First-principles data

crystal & system & method & remark & thermodynamic energy threshold E$_{thr}$ at 0 K [eV] \\
\hline
the gas-phase dissociative electron attachment e⁻ + PtMe3(OH) → PtMe3⁻ + OH & - & PBE0-D3(BJ)//ωB97X-D3(BJ) & not checked against measurements & 1.13 \\
dissociative electron attachment to gas-phase AsCl$_{2}$Br yielding AsCl$_{2}$⁻ + Br & - & ωB97M-V//ωB97X-D3(BJ) & not checked against measurements; a ground state's spin is unsure & 0.72 \\
formation of the AlHI⁺/H⁻ ion pair in electron collisions with free AlH$_{2}$I molecules & - & r2SCAN-D4//ωB97X-D3(BJ) & not checked against measurements & 9.90 \\
gas-phase dissociative electron attachment e⁻ + guan → (CH3)2CHNCNCH(CH3)2 + NMe2⁻ & parent molecule: the neutral radical of the N,N'-diisopropyl-2-dimethylamidoguanidinato ligand & PBE0-D3(BJ)//ωB97X-D3(BJ) & not checked against measurements & 0.39 \\
gas-phase DEA pathway of ScCl$_{2}$(SH) with ScCl$_{2}$⁻ as the ionic fragment and SH as the neutral fragment & - & B2GP-PLYP-D3(BJ)//ωB97X-D3(BJ) & not checked against measurements & 2.48 \\
gas-phase dissociative electron attachment e⁻ + Si(allyl)Me3 → Si(allyl)Me2⁻ (rearranged) + CH3 & - & CCSD(T)//ωB97X-D3(BJ) & not checked against measurements & 2.82 \\
gas-phase EI fragmentation ZrOBr2 + e⁻ → [ZrBr2]⁺ + O + 2e⁻ & - & r2SCAN-D4//ωB97X-D3(BJ) & not checked against measurements & 14.68 \\
reaction HfH(g) + e⁻ → Hf⁺(g) + H⁻(g) + e⁻ & - & PBE0-D3(BJ)//ωB97X-D3(BJ) & not checked against measurements; includes a large, rough spin-orbit shift; an atom's spin-orbit lowering may be too small & 8.65 \\
gas-phase ion-pair formation e⁻ + ZrCl3(OSiMe3) → ZrCl2(OSiMe3)⁺ (rearranged) + Cl⁻ + e⁻ & - & B2GP-PLYP-D3(BJ)//ωB97X-D3(BJ) & not checked against measurements & 8.17 \\
the gas-phase dissociative ionization e⁻ + NbF5(PH3) → NbF5 + PH3⁺ + 2 e⁻ & - & ωB97M-V//ωB97X-D3(BJ) & not checked against measurements & 10.31 \\
gas-phase dissociative ionization e⁻ + Ni(vtms)(CO)2 → Ni(vtms)(CO)⁺ (rearranged) + CO + 2 e⁻ & vtms: vinyltrimethylsilane & r2SCAN-D4//ωB97X-D3(BJ) & not checked against measurements; the double hybrid and the other functionals disagree & 8.91 \\
dissociative ionization of gaseous C$_{2}$F$_{5}$CH$_{2}$OH by electron impact to give C$_{2}$F$_{5}$ + CH$_{2}$OH⁺ + 2 e⁻ & parent molecule: 2,2,3,3,3-pentafluoro-1-propanol & ωB97M-V//ωB97X-D3(BJ) & - & 11.42 \\
gas-phase dissociative electron attachment e⁻ + SiMeEt → SiEt⁻ + CH3 & - & r2SCAN-D4//ωB97X-D3(BJ) & not checked against measurements & 1.85 \\
the gas-phase dissociative electron attachment e⁻ + Sn(tBu)(NMe2)3 → Sn(NMe2)3 + tBu⁻ & - & PBE0-D3(BJ)//ωB97X-D3(BJ) & not checked against measurements & 2.25 \\
dissociative electron attachment to gas-phase InH$_{3}$(C$_{2}$H$_{4}$) yielding InH$_{2}$(C$_{2}$H$_{4}$)⁻ + H & - & B2GP-PLYP-D3(BJ)//ωB97X-D3(BJ) & not checked against measurements & 1.90 \\
gas-phase dissociative ionization e⁻ + TiCl3(OPh) → TiCl3 + OPh⁺ + 2 e⁻ & - & ωB97M-V//ωB97X-D3(BJ) & not checked against measurements & 11.60 \\
the gas-phase dissociative electron attachment e⁻ + Zr(NH2)2(NMe2)2 → Zr(NH2)2(NMe2) + NMe2⁻ & - & PBE0-D3(BJ)//ωB97X-D3(BJ) & not checked against measurements & 3.16 \\
gas-phase dissociative electron attachment e⁻ + AlCl2(NEt2) → AlCl(NEt2) + Cl⁻ & - & PBE0-D3(BJ)//ωB97X-D3(BJ) & not checked against measurements & 1.44 \\
gas-phase dissociative ionization e⁻ + GaMe(OSiMe3) → Ga(OSiMe3) + CH3⁺ + 2 e⁻ & - & ωB97M-V//ωB97X-D3(BJ) & not checked against measurements & 10.48 \\
gas-phase ion-pair formation e⁻ + Zr(MeCp)Me → ZrMe⁺ + MeCp⁻ + e⁻ & - & B2GP-PLYP-D3(BJ)//ωB97X-D3(BJ) & not checked against measurements & 9.14 \\
gas-phase EI fragmentation SbH$_{2}$F + e⁻ → [SbHF]⁺ + H + 2e⁻ & - & r2SCAN-D4//ωB97X-D3(BJ) & not checked against measurements & 11.47 \\
NiBr + Cl⁺ + 2e⁻ channel in the electron ionization of gas-phase NiClBr & - & PBE0-D3(BJ)//ωB97X-D3(BJ) & not checked against measurements & 16.78 \\
the gas-phase dissociative ionization e⁻ + MoF2Cl3 → MoF2Cl2 + Cl⁺ + 2 e⁻ & - & PBE0-D3(BJ)//ωB97X-D3(BJ) & not checked against measurements & 15.27 \\